Calculated properties

CaF2-type NiSi2, under biaxial strain of -1.5% in the (111) plane / r²SCAN / N(EF) 0.269 states/eV per atom / ⟨vF⟩ 6.418 10⁵ m/s / total energy per atom referenced to zero strain 6.413 meV/atom / mean biaxial stress (tension positive) -5.347 GPa